DFT results

| crystal | space group | system | theory | remark | result | experimental value |
|---|---|---|---|---|---|---|
| NiPtAs4 | P21/c | P substituting for As (next to 1 As, 2 Ni and 1 Pt), 1 in 16 | GGA-PBE | - | density of states within about 0.4 eV of the Fermi energy 0.192 states/eV per atom | - |
| potassium sulfide | Fm-3m | Cl atom occupying a S lattice site, 1 of 8 replaced | GGA-PBE | - | computed largest Eg near the Fermi energy 1.976 eV; computed ε(lowest unoccupied) − ε(highest occupied) 0.000 eV | - |
| CaMgGe | F-43m | - | r²SCAN | - | computed E_gap 0.95 eV | - |
| Mg₂CdZn₃O₆ | P3m1 | Ag atom occupying a Zn lattice site (site 1 of 3), 1 of 9 replaced | GGA-PBEsol | - | cell length a 3.311 Å; cell parameter along the c axis 16.04 Å; mean dopant–neighbour distance over the 4 closest atoms 2.237 Å; ΔV_atom/V_atom 1.286 % | - |
| ScGaAl₂O₆ | R3 | neutral Al-site vacancy (site 1 of 2), 40 atoms per supercell | GGA-PBEsol | - | total spin moment per cell 2.999 μ_B; largest atomic spin magnetic moment 0.308 μ_B | - |
| Ga₃YN₄ | P3m1 | Si atom occupying a Ga lattice site (site 1 of 3), 1 of 12 replaced | GGA-PBEsol | - | cell length a 3.303 Å; cell parameter along the c axis 10.83 Å; mean dopant–neighbour distance over the 4 closest atoms 1.803 Å; ΔV_atom/V_atom -0.533 % | - |
| YSc5N6 | P-3m1 | neutral N vacancy (site 2 of 3), 36-atom cell | r²SCAN | - | density of states within about 0.4 eV of the Fermi energy 0.101 states/eV per atom | - |
| 2H-silicon carbide | P6₃mc | ε_biaxial = -0.75%, strain plane (0001) | GGA-PBEsol | - | cell length a 3.052 Å; cell parameter along the c axis 5.055 Å | unstrained SiC (2H, P63mc): a = 3.08 Å (approximate value) |
| Fe₃Co₂Ni | P4/mmm | - | revTPSS | - | density of states within about 0.4 eV of the Fermi energy 0.875 states/eV per atom; spin polarization around the Fermi energy -66.36 %; largest atomic spin magnetic moment 2.833 μ_B | - |
| Hg₂Zn₃S₅ | R3m | - | GGA-PBEsol | - | computed Eg (direct) 0.322 eV | - |
| CaCdBr₄ | C2/m | - | PBE+D3(BJ) | - | cell volume per atom 30.5 Å^3/atom | - |
| ScNbInC | P6₃mc | (10-10) face, slab thickness = 5.6 Å | GGA-PBEsol | doubtful: it includes the strain energy of another functional's geometry | surface energy γ 2.24 J m-2 | - |
| TaNbN2 | Imm2 | (100) surface, 7.3 Å film | rev-vdW-DF2 | - | computed E_gap 0.00 eV | - |
| InAlPAs | P3m1 | (11-20) face, slab thickness = 6.1 Å | WC | - | computed E_gap 1.04 eV | - |
| InAlO3 | R3m | (11-20) surface, 9.8 Å film | HSEsol | - | electron affinity 4.02 eV | - |
| corundum-type titanium(III) oxide | - | (0001) face, slab thickness = 4.7 Å | LDA | - | density of states within about 0.2 eV of the Fermi energy 0.641 states/eV per atom | - |
| TaNbSb₂O₁₀ | P1 | - | GGA-PBE | - | density ρ 6.563 g cm⁻³; average nearest-neighbour interatomic distance 1.935 Å; cell length a 4.881 Å; unit-cell edge length b 5.511 Å; cell parameter along the c axis 6.979 Å; average nearest-neighbor distance around Nb (CN = 6) 2.027 Å | - |
| SrPb₂BaHF₇ | Amm2 | - | SevenNet-0 (machine-learned potential) | - | K0 54 GPa | - |
| VCoSi | F-43m | neutral Si antisite on the vanadium site, 24 atoms per supercell | r²SCAN | - | computed largest Eg near the Fermi energy 0.667 eV; computed ε(lowest unoccupied) − ε(highest occupied) 0.000 eV | - |
| NiCu₆ | - | film with its surfaces parallel to the (001) planes, ~8 Å thick ({311} of the parent cubic lattice), outermost Cu replaced by Ru | WC | - | density of states within about 0.2 eV of the Fermi energy 1.339 states/eV per atom; spin polarization around the Fermi energy -25.06 %; largest atomic spin magnetic moment 0.451 μ_B | - |
| Ge₂TeSe | R3m | Bi atom occupying a Te lattice site (site 2 of 2), 1 of 8 replaced | r²SCAN | doubtful: it includes the strain energy of another functional's geometry | substitution energy 1.01 eV | - |
| AuIn₄ | Ccce | (110) face, slab thickness = 11.3 Å | r²SCAN | - | WF 4.18 eV | - |
| Ga₄Te₃Se | P3m1 | S atom occupying a Se lattice site, 1 of 4 replaced | HSEsol | - | computed largest Eg near the Fermi energy 0.721 eV; computed ε(lowest unoccupied) − ε(highest occupied) 0.721 eV | - |
| HfSeTe | - | Nb substituting for Hf in a sheet, 14.3% Nb | GGA-PBEsol | doubtful | density of states within about 0.4 eV of the Fermi energy 0.362 states/eV per atom | - |